{"formula": "Ruddlesden-Popper phase Sr₅Ti₄O₁₃ with 2 Sn substituted for Ti in a cell of 2 formula units", "case": "lowest arrangement found, stress-free, space group Cc, the ideal Ruddlesden-Popper cell's axes a ≤ b", "xc": "LDA", "remark": "not checked against measurements; functionals disagree on whether it's polar; includes local shifts around the defects", "mean Ti polar displacement along the a axis [Å]": 0.009, "polar displacement parallel to b averaged over titanium sites [Å]": 0.009, "mean Ti polar displacement along the c axis [Å]": 0.009}
{"formula": "SrTiO₃–BaZrO₃ perovskite superlattice with (111) orientation", "case": "repeat unit of 2 then 2 cation planes, zero applied stress, P1 symmetry, axes a ≤ b ≤ c of the pseudocubic cell", "xc": "PBEsol", "remark": "not checked against measurements; functionals disagree on how polar it is; omits the quantum motion that keeps real SrTiO3 non-polar", "mean Ti polar displacement along the a axis [Å]": 0.051, "polar displacement parallel to b averaged over titanium sites [Å]": 0.029, "mean Ti polar displacement along the c axis [Å]": 0.009}
{"formula": "Ruddlesden-Popper Ba5Ti4O13", "case": "stress-free, space group Fmm2, the ideal Ruddlesden-Popper cell's axes a ≤ b", "xc": "r²SCAN+rVV10", "remark": "not checked against measurements", "mean Ti polar displacement along the a axis [Å]": 0.108, "polar displacement parallel to b averaged over titanium sites [Å]": 0.108, "mean Ti polar displacement along the c axis [Å]": 0.000}
{"formula": "perovskite CaTiO3 with 4 Nd for Ca and 4 Al for Ti in 8 formula units", "case": "one quasi-random cell, stress-free, space group P1, pseudocubic axes a ≤ b ≤ c", "xc": "r²SCAN+rVV10", "remark": "not checked against measurements; the perovskite cell's tilts and polarity may come from its cation order; includes local shifts around the defects", "mean Ti polar displacement along the a axis [Å]": 0.004, "polar displacement parallel to b averaged over titanium sites [Å]": 0.025, "mean Ti polar displacement along the c axis [Å]": 0.012}
{"formula": "perovskite BaTiO3 with 2 Na for Ba and 2 Ta for Ti in 8 formula units", "case": "one quasi-random cell, stress-free, space group Cm, pseudocubic axes a ≤ b ≤ c", "xc": "LDA", "remark": "not checked against measurements; includes local shifts around the defects", "mean Ti polar displacement along the a axis [Å]": 0.060, "polar displacement parallel to b averaged over titanium sites [Å]": 0.060, "mean Ti polar displacement along the c axis [Å]": 0.132}
{"formula": "SrTiO₃–CaTiO₃ perovskite superlattice with (110) orientation", "case": "3 and 1 cation planes in turn, stress-free, space group Pnc2, pseudocubic axes a ≤ b", "xc": "r²SCAN+rVV10", "remark": "not checked against measurements; omits the quantum motion that keeps real SrTiO3 non-polar", "mean Ti polar displacement along the a axis [Å]": 0.000, "polar displacement parallel to b averaged over titanium sites [Å]": 0.000, "mean Ti polar displacement along the c axis [Å]": 0.097}
{"formula": "Na/Nb co-doped SrTiO₃ perovskite (1 Na replacing Sr and 1 Nb replacing Ti per 8 f.u.)", "case": "single SQS, zero stress, space group Cm, pseudocubic a ≤ b ≤ c", "xc": "r²SCAN+rVV10", "remark": "not checked against measurements; omits the quantum motion that keeps real SrTiO3 non-polar; includes local shifts around the defects", "mean Ti polar displacement along the a axis [Å]": 0.065, "polar displacement parallel to b averaged over titanium sites [Å]": 0.057, "mean Ti polar displacement along the c axis [Å]": 0.057}
{"formula": "Ti-site co-substituted CaTiO₃ perovskite (1 Zn + 2 Nb, 8-f.u. cell)", "case": "lowest-energy configuration found, zero stress, space group P1, pseudocubic axes with a ≤ b ≤ c", "xc": "PBEsol", "remark": "not checked against measurements; includes local shifts around the defects", "mean Ti polar displacement along the a axis [Å]": 0.030, "polar displacement parallel to b averaged over titanium sites [Å]": 0.007, "mean Ti polar displacement along the c axis [Å]": 0.047}
{"formula": "Ruddlesden-Popper Sr5Ti4O13 with 1 La for Sr and 1 Al for Ti in 2 formula units", "case": "lowest arrangement found, stress-free, space group P1, the ideal Ruddlesden-Popper cell's axes a ≤ b", "xc": "PBEsol", "remark": "not checked against measurements; functionals disagree on whether it's polar; includes local shifts around the defects", "mean Ti polar displacement along the a axis [Å]": 0.001, "polar displacement parallel to b averaged over titanium sites [Å]": 0.011, "mean Ti polar displacement along the c axis [Å]": 0.004}
{"formula": "perovskite (CaTiO₃)_8 cell with 1 O missing and In occupying 2 of the Ti positions", "case": "lowest-energy configuration found, zero stress, space group P1, pseudocubic axes with a ≤ b ≤ c", "xc": "r²SCAN+rVV10", "remark": "not checked against measurements; includes local shifts around the defects", "mean Ti polar displacement along the a axis [Å]": 0.034, "polar displacement parallel to b averaged over titanium sites [Å]": 0.051, "mean Ti polar displacement along the c axis [Å]": 0.006}
{"formula": "BaTiO₃–CaTiO₃ perovskite superlattice with (001) orientation", "case": "1 and 1 cation planes in turn, stress-free, space group Aem2, pseudocubic axes a ≤ b", "xc": "LDA", "remark": "not checked against measurements", "mean Ti polar displacement along the a axis [Å]": 0.000, "polar displacement parallel to b averaged over titanium sites [Å]": 0.188, "mean Ti polar displacement along the c axis [Å]": 0.000}
{"formula": "rutile TiO2 with 2 In for Ti and 1 W for Ti in 16 formula units", "case": "lowest arrangement found, stress-free, space group P1, the ideal rutile cell's axes a ≤ b", "xc": "LDA", "remark": "not checked against measurements; the rutile cell can't hold a distortion that may lower it; undoped rutile TiO2 comes out much too soft; includes local shifts around the defects", "mean Ti polar displacement along the a axis [Å]": 0.026, "polar displacement parallel to b averaged over titanium sites [Å]": 0.023, "mean Ti polar displacement along the c axis [Å]": 0.017, "polarization P from ionic displacements and formal charges [μC/cm²]": 7.4}
{"formula": "Ba/Zr co-doped SrTiO₃ perovskite (6 Ba replacing Sr and 6 Zr replacing Ti per 8 f.u.)", "case": "single SQS, zero stress, space group Cm, pseudocubic a ≤ b ≤ c", "xc": "PBEsol", "remark": "not checked against measurements; omits the quantum motion that keeps real SrTiO3 non-polar; includes local shifts around the defects", "mean Ti polar displacement along the a axis [Å]": 0.035, "polar displacement parallel to b averaged over titanium sites [Å]": 0.035, "mean Ti polar displacement along the c axis [Å]": 0.163}
{"formula": "P-substituted TiO₂ (rutile phase, 4 P replacing Ti, 1 Ti vacancy, 16 f.u. cell)", "case": "stress-free P1 cell, most stable atomic arrangement found, axes from the ideal rutile unit cell (a ≤ b)", "xc": "PBEsol", "remark": "not checked against measurements; the rutile cell can't hold a distortion that may lower it; undoped rutile TiO2 comes out much too soft; includes local shifts around the defects", "mean Ti polar displacement along the a axis [Å]": 0.041, "polar displacement parallel to b averaged over titanium sites [Å]": 0.012, "mean Ti polar displacement along the c axis [Å]": 0.042}
{"formula": "a (001) superlattice of perovskite SrTiO3 and SrZrO3", "case": "2 and 2 cation planes in turn, stress-free, space group Pmc21, pseudocubic axes a ≤ b", "xc": "LDA", "remark": "not checked against measurements; omits the quantum motion that keeps real SrTiO3 non-polar", "mean Ti polar displacement along the a axis [Å]": 0.121, "polar displacement parallel to b averaged over titanium sites [Å]": 0.121, "mean Ti polar displacement along the c axis [Å]": 0.000}